First-principles data

r2SCAN with HSE06 band edges gives the point defect Feᵢ in rutile SnO₂ (remark: a lower state may be missing; an unsure finite-size correction) a ZPL position for hole capture by a center of charge +2 of 1.62 eV, a relaxation energy for hole capture in charge state +2 of 1.04 eV, an average phonon energy ⟨ħω⟩ for hole trapping at a defect of charge +2 of 59 meV, a lower limit on the Huang–Rhys factor for hole capture by a center of charge +2 of 17.6 and a classical activation barrier to radiationless hole capture at a centre of charge +2 of 0.08 eV.